Computed values

Compound & System & Method & Remark & Activation energy of permeability (per atom, from F$_{2}$ gas) [eV] \\
\hline
single F atom inserted into amorphous TaC & single configuration, highest saddle point along the easiest infinite (percolating) pathway, Ta/Ta/C neighbours at 1.97/2.12/2.15 Å, no zero-point correction & DFT (r2SCAN) & not checked against measurements; an unconverged hop may be higher; for H in metallic glasses such barriers are mostly above the measured ones; a learned potential made the glass & -0.19 \\